Computed values

We ran HSE06-D3//r2SCAN+rVV10 on AlCl3 adsorbed on silicon (100)-(2×1) terminated with one Br per dimer atom (coverage 0.85 per nm², intact) (remark: not checked against measurements; counts from the monomer, though the vapour can be largely dimers) and found that its adsorbate binding energy Eb (more negative = stronger binding) is -0.64 eV.
When C2H2 adsorbate on the (101) surface of α-cristobalite SiO2 bearing 2.4 Me3SiO– and 2.4 OH groups per nm² (coverage 0.61 per nm², intact) is calculated with rev-vdW-DF2//r2SCAN+rVV10 (remark: not checked against measurements; one of several forms of this termination; at best metastable, as a reacted form is lower in r2SCAN+rVV10), the adsorbate binding energy Eb (more negative = stronger binding) is -0.31 eV.
We ran r2SCAN+rVV10//rev-vdW-DF2 on atomic F coadsorbed with 7.9 preadsorbed O atoms per nm² on Ru(0001) (1.02 nm² cell) (remark: the same calculation in rev-vdW-DF2 missed its lab check on clean surfaces) and found that its adsorption energy ΔE_ads (exothermic negative) is -3.64 eV and its coverage-induced change in adsorption energy from the clean surface (positive if weaker) is 0.58 eV.
We ran ωB97M-V//r2SCAN+rVV10 on SiMe4 adsorbed on bare anatase TiO2(101) (coverage 0.86 per nm², intact) (remark: not checked against measurements) and found that its adsorbate binding energy Eb (more negative = stronger binding) is -0.69 eV.